crystal & symmetry & case & functional & remark & result \\
\hline
Pb₄Sn₃S₇ & Imm2 & - & DFT-HSE06 & doubtful: the gap is so narrow that the bands may be inverted & me* 0.11 m_e \\
Mg₂Sc₂O₅ & P6₃/mmc & -4.5% axial strain in the [11̄00] direction & HSE06+BSE & - & index of refraction n at a wavelength of 589 nm accounting for electron-hole attraction 1.976 \\
Ba3As2S8 & P-3m1 & +1.5% biaxial strain in the (0001) plane & PET-MAD-S 1.6+D3(BJ) (machine-learned potential) & - & strain energy per atom 2.820 meV atom⁻¹; mean biaxial stress (tension positive) 1.078 GPa \\
B19 WIr & - & - & OFR2 & - & near-Fermi-level density of states (DOS, window half-width ≈ 0.2 eV) 0.625 states/eV per atom; Fermi velocity averaged over the Fermi surface 5.458 10⁵ m/s \\